Simulation summary

Task: estimate the r2SCAN+rVV10 on rescaled rev-vdW-DF2 geometries result for a subsurface S interstitial at the Mo(321) stepped surface (1.8 S atoms/nm², most stable site 2.15 to 4.3 Å deep) (remark: the same calculation in rev-vdW-DF2 missed its lab check on pure metals; metastable, as a structure with a displaced host atom lies over 1 eV lower).
Answer: E$_{abs}$ (S reference: H$_2$S(g) − H$_2$(g), exothermic if < 0) 3.71 eV and energy relative to the adsorbed state S* 6.77 eV

Q: What does BEEF-vdW on rescaled rev-vdW-DF2 geometries give for subsurface interstitial H under the Nb(110) surface (1.6 H atoms/nm², most stable site 2.15 to 4.3 Å deep)?
A: The absorption energy of H relative to ½ H$_2$(g) (negative = exothermic) is -0.25 eV.

Task: estimate the rev-vdW-DF2 result for P_i beneath the ferromagnetic Ni(100) surface (1.8 P atoms/nm², most stable site 2.15 to 4.3 Å deep) (remark: this method missed its lab check on pure metals).
Answer: ΔE$_{abs}$ for PH$_3$(g) → P(abs) + 3/2 H$_2$(g) (negative if exothermic) 0.97 eV and energy relative to the adsorbed state P* 3.45 eV

Task: estimate the rev-vdW-DF2 result for an interstitial chlorine impurity just beneath the (110) face of tungsten (1.8 Cl atoms/nm², most stable site 2.15 to 4.3 Å deep) (remark: this method missed its lab check on pure metals; metastable, as a structure with a displaced host atom lies over 1 eV lower).
Answer: Cl absorption energy relative to gas-phase HCl − ½ H$_2$ (negative = exothermic) 8.13 eV